DFT results

Crystal & Case & Method & Remark & Result \\
\hline
(0001) face of ruthenium with 25% of its hcp hollows filled by oxygen in a 2×2 superstructure & surface Ru atom (bonded to H, O and 9 Ru, and to Si of the adsorbate; 1.0 Å below the adsorbate-free surface's top heavy atom; one of 2 alike) beside reacted SiH4 (split into SiH2 (on Ru) and 2 × H (on Ru)), coverage 0.99 per nm² & r2SCAN ΔSCF on r2SCAN+rVV10 geometries & its lab check passed, but had no case like this; other products may be lower & Ru 3d5/2 XPS peak position on a Fermi-referenced binding-energy scale calibrated with one measured line 280.00 eV; ΔE$_{B}$(Ru 3d5/2) relative to the substrate line 0.01 eV; initial-state contribution to the Ru 3d5/2 core-level shift relative to the substrate peak -0.01 eV; final-state relaxation term in BE(Ru 3d5/2) − BE(substrate Ru 3d5/2) 0.02 eV \\
pristine RuAl (110) facet & surface Ru atom (bonded to 6 Al and 4 Ru, and to 2 F of the adsorbate; 0.1 Å above the adsorbate-free surface's top heavy atom) beside reacted CF3 (split into CF (on Ru) and 2 × F (on Al and Ru)), coverage 1.00 per nm² & r2SCAN ΔSCF on r2SCAN+rVV10 geometries & its lab check passed, but had no case like this; its calibration, in a metal, may not carry over; other products may be lower & Ru 3d5/2 XPS peak position on a Fermi-referenced binding-energy scale calibrated with one measured line 278.55 eV \\